Calculated properties

Crystal & Symmetry & System & Method & Remark & Result \\
\hline
amorphous Ga-Zn oxide (Ga:Zn = 5:1) & - & Ga atom (with a share of the trapped electrons; neighbours O at 1.87, 1.87 and 1.91 Å; nearest metal Ga at 2.41 Å; 1.45 Å from the defect) at an O vacancy (charge 0; the missing O was bonded to 2 Ga and 1 Zn; nearest metals Ga at 1.4 Å, Ga at 1.6 Å, Zn at 2.3 Å, Ga at 2.8 Å and Ga at 3.2 Å) & r2SCAN & not checked against measurements; a learned potential made the glass; with the core hole its sign may differ & initial-state Ga 1s binding energy relative to the average for gallium in the defect-free film 0.00 eV; change in the atom's initial-state Ga 1s binding energy on introducing the defect 0.19 eV \\
pristine Al(111) after an uptake of 10.9 O atoms nm⁻² & - & recoil ejection of Al from the surface, 0 K, 0.83 nm² cell, Al kicked outward along the normal, 9 Al-Al and 3 Al-O bonds to the surface, 0.68 Å below the topmost atom & PBEsol on r2SCAN geometries & the same calculation in r2SCAN missed its lab check on differences between elements' cohesive energies & unrelaxed removal energy of neutral Al (all atoms fixed) 7.85 eV \\
Si(111) with 100% of its topmost atoms present as Si–H (one H each) & - & band of the N-C stretch of CH3 bonded to N (mixed with the C-C stretch of CH3 bonded to C; 3 modes per cell) at the reacting site after the step Si-H* + Hf(NEtMe)4 → Si-Hf(NEtMe)3* + HNEtMe, lateral cell size 1.2 nm² & r2SCAN+rVV10 & the product may have lower forms & fraction of the band's vibrational character from the assigned motion 44 % \\
TiAlN2 & I41/amd & S trapped at a vacancy of N & PBEsol on rescaled r2SCAN geometries & not checked against measurements; the small cell strains the interstitial, raising its energy & log10 of the vacancy-to-host-atom ratio at which half of the sulfur is trapped at 100 °C -81.4; log10 of the vacancy-to-host-atom ratio at which half of the sulfur is trapped at 400 °C -45.0; log10 of the vacancy-to-host-atom ratio at which half of the sulfur is trapped at 800 °C -28.1 \\
decomposition of surface-bound CH₃CCHC to surface-bound CH₂CCHC and hydrogen adatom on Ir(100) & - & - & harmonic transition-state theory on RPBE//rev-vdW-DF2 & - & log10(k_f/s⁻¹) at 200 °C 4.9; log10(k_f/s⁻¹) at 300 °C 6.3; log10(k_f/s⁻¹) at 400 °C 7.2; log10 of the site-normalized backward rate constant in s⁻¹ at unit coverages, 300 °C 5.8 \\
interstitial C near the interface of SiO2 on the polar faces of 4H-SiC (model 3) & - & 0.9 Å into the amorphous SiO2 from interface 1, the Si face, (0001), of 4H-SiC against SiO2, bonded to 1 C + 1 H at charge +2, bonded to 1 C + 1 H + 1 Si at charge -2 & HISS & one site in one model; the defect moves or rebonds away from this site; the same calculation in HSE06 missed its lab check & position of the +2/+1 charge transition level relative to the valence-band maximum of 4H-SiC 0.62 eV; position of the +1/0 charge transition level relative to the valence-band maximum of 4H-SiC 1.34 eV \\
SiMe3Cl adsorbed on α-cristobalite SiO2(101) with 4.9 Si-H per nm² & - & coverage 0.61 per nm², intact & r2SCAN+rVV10 & not checked against measurements & adsorption energy, defined as E(adsorbate/surface) − E(surface) − E(free adsorbate) -0.34 eV \\
polar orthorhombic (Pca21) HfO2 with Ca on 6.25% of the cation sites and compensating vacancies on 3.12% of the O sites & - & (111) film at 0% biaxial strain, one quasi-random Hf30Ca2O62 cell, uniform polarization reversal with oxygen crossing the cation planes, through Pbcm & HSE06 on r2SCAN+rVV10 geometries & not checked against measurements & energy barrier for polarization reversal 178.0 meV per formula unit \\
solid Ta(C5H7N2)5 (C5H7N2 has SMILES Cc1cc(C)[n-]n1) & - & molecular solid, space group: P21/c, formula units per primitive cell: 4 & rev-vdW-DF2 & this method missed its lab check on differences between like compounds; this functional's sublimation energies depend on the pseudopotentials & electronic energy change on sublimation (no vibrational terms) 163.1 kJ/mol; Δ_subH at 298 K (approximated by static Δ_subE − 2RT) 158.1 kJ/mol; cohesive energy of the crystal relative to unrelaxed molecules 177.2 kJ/mol; molecular relaxation energy (gas-phase minimum minus isolated molecule at its crystal geometry) -14.2 kJ/mol \\
the reaction Si3H8* + I* → SiH3SiH2SiH2* + HI* on Si-terminated TaSi2(10-12) precovered with 6.5 I per nm² & - & 1.53 nm² cell & harmonic transition-state theory on RPBE//rev-vdW-DF2 & the surface itself rearranges; an adsorbed state may be short-lived; it may split as it lands; the barrier may be too high, as the path starts above the reactants' lowest state; the layer rearranges into a higher form than its reference, and a lower one may exist; the search may have missed a lower arrangement of the layer; a lower path, on which other bonds change too, may exist & log₁₀(k_1/s⁻¹), forward step, per site with θ = 1 for each adsorbed reactant, T = 200 °C -19.6; log₁₀(k_1/s⁻¹), forward step, per site with θ = 1 for each adsorbed reactant, T = 300 °C -14.2; log₁₀(k_1/s⁻¹), forward step, per site with θ = 1 for each adsorbed reactant, T = 400 °C -10.5 \\
bare (110) facet of InP & - & etch step COF2(g) → COF (on 1 P) + F (on 1 In) (COF2 breaking its C-F bond), lateral cell area of 1.47 nm² & rev-vdW-DF2//r2SCAN+rVV10 & not checked against measurements; the adsorbed state is a chemically bound adduct; the path starts from an adduct & E_ads of the reactant prior to reaction (more negative = stronger binding) -0.62 eV \\
baddeleyite (ZrO₂) & - & Si-F pair (Si_Zr–Fᵢ), charge -1, C1 symmetry, local vibrational mode: the highest of 4, shared by the defect's Si and F & r2SCAN & - & fractional contribution of the defect's silicon atom to the kinetic energy of the mode 0.46; fractional contribution of the defect's fluorine atom to the kinetic energy of the mode 0.31; fraction of the mode's kinetic energy on one O atom 1.60 Å from the defect Si atom 0.19; fraction of the mode's kinetic energy on one O atom 1.62 Å from the defect Si atom 0.02 \\
second transition state (TS2) in the mechanism by which HF cleaves the In–As bond of In(OH)₂(H₂O)-AsH₂ (a cluster representing InAs) in water & - & 2 further explicit waters, etchant at 1 mol/L, a path on which the metal first binds the new group; at this point: 2 H transfers & ωB97M-V/SMD//B3LYP-D4 & - & WBI(In–As_leaving) 0.77; central In atomic charge (IAO) 1.44 e; IAO charge on the leaving As 0.09 e \\
wurtzite CdS (P63mc) with Br on 6.25% of the S sites (1.2×10²¹ cm⁻³) & - & periodic array of neutral dopants, at the undoped r2SCAN+rVV10 lattice, no spin-orbit coupling & TASK on r2SCAN geometries & not checked against measurements & ε_F − ε_c for rigid undoped-host bands at matched electron concentration 1.203 eV; rigid-band DOS at E_F of the host at the same n-type carrier concentration 2.4e+21 per eV per cm³ \\
Sn_In + F near the interface of amorphous HfO₂ on amorphous In₂O₃ & - & 0.3 Å deep in a-In₂O₃, measured from interface 1 & r2SCAN & one site in one model; its depth differs with its charge; not checked against measurements & binding energy (positive if bound) relative to interstitial F 5.8 Å into the amorphous In₂O₃, Fermi level at mid-gap of amorphous In₂O₃ -0.02 eV; energy to release F to an interstitial site 5.8 Å into amorphous In₂O₃, Fermi level at the CBM of amorphous In₂O₃ -0.02 eV \\
m-HfO₂ & - & Ti-Y pair (Ti_Hf–Y_Hf), lowest-energy configuration for each charge state & DD-r2SCAN & the pair may not be bound; the supercell may bias an open shell's anisotropy; not checked against measurements & minimum principal component of the elastic dipole tensor, charge state -2, Fermi level at the valence band maximum (positive for expansion) 4.9 eV; intermediate principal double-force moment of the defect (elastic dipole, positive = expansive), charge -2, Fermi level at the top of the valence band 6.8 eV; largest eigenvalue of the defect force-dipole tensor at charge -2, with the Fermi level at the valence band edge (positive when the defect expands the lattice) 15.9 eV \\